* β-InSe: SevenNet-0+D3(BJ) (machine-learned potential) formation energy from the elements -0.50 eV atom⁻¹; vs lab value: InSe (phase not stated): formation enthalpy = -118 kJ/mol (powder, 298.15 K, uncertainty 13 kJ/mol, auxiliary data not documented, oxygen combustion calorimetry)
* monoclinic Sn₃SiGe₂C₆ [Cm]: SCAN (remark: doubtful: it includes the strain energy of another functional's geometry) formation energy from the elements 0.58 eV atom⁻¹